Simulation summary

a Si vacancy with added 3 H near the interface of HfSiO4 on Si(001), 3.1 Å into the Si from interface 1, the upper (001) face of Si against HfSiO4 | HSE06 (remark: one site in one model; this method missed its lab check) | isotropic Si-29 hyperfine coupling constant of the atom with the largest spin density, charge state 0 -283.3 MHz
interstitial hydrogen near the interfaces of SiO2 with the two polar faces of 4H-SiC (model 3), 0.1 Å into the amorphous SiO2 from interface 2, the C face, (000-1), of 4H-SiC against SiO2, bonded to 1 C at charge +1, bonded to 1 Si at charge -1 | HSE06 (remark: one site in one model; this method missed its lab check) | isotropic Si-29 hyperfine coupling constant of the atom with the largest spin density, charge state 0 -1457.9 MHz
missing Si atom close to the Si3N4/Si(111) heterointerface, 4.6 Å into Si from interface 1, 4-fold Si-coordinated site | HSE06 (remark: one site in one model; this method missed its lab check) | isotropic Si-29 hyperfine coupling constant of the atom with the largest spin density, charge state +1 -163.0 MHz
substitutional N_Si near the interface of SiO2 with an Si(001) substrate, 8.9 Å into Si from interface 1, 4-fold Si-coordinated site | HSE06 (remark: one site in one model; this method missed its lab check) | isotropic Si-29 hyperfine coupling constant of the atom with the largest spin density, charge state 0 -236.5 MHz
V_O with added H near the a-Al2O3/a-SiO2 interface, 0.5 Å deep in a-SiO2, measured from interface 1 | HSE06 (remark: one site in one model; the defect moves or rebonds away from this site; this method missed its lab check) | isotropic Si-29 hyperfine coupling constant of the atom with the largest spin density, charge state 0 -834.1 MHz